Computed values

According to EAM (force field), MgAg3(0001) surface (P6_3/mmc) (7.1 Å thick film) has a surface energy of 0.77 J/m².
According to PET-OMAD-S (machine-learned potential), LaAu4AgGa2(11-20) surface (R-3m) (4.4 Å thick film) has a surface energy of 0.79 J/m².
According to DFT-LDA, the (11-20) surface of Y2CS (P63/mmc) (3.7 Å film) (remark: doubtful: it includes the strain energy of another functional's geometry) has a surface energy of 1.32 J/m².
At the HSE06 hybrid DFT level, the (1 0 0) facet of PuOF (plutonium oxyfluoride) (P4/nmm) (5.9 Å thick film) (remark: doubtful: it includes the strain energy of another functional's geometry) shows a surface energy of 0.72 J/m².